According to HSE06-D3(BJ), the band of the O-H stretch of OH bonded to Si (one mode per cell) at the reacting site after the step O-HfCl3* + H2 → O-HfHCl2* + HCl (earlier: HfCl4 binds at O-H and loses Cl as HCl) on Q³ α-cristobalite SiO<sub>2</sub>(101) surface (4.9 SiOH nm⁻²) (cell area 1.6 nm²) (remark: not checked against measurements; the product may have lower forms) has an infrared intensity per cell for polarization perpendicular to the surface of 60 km/mol.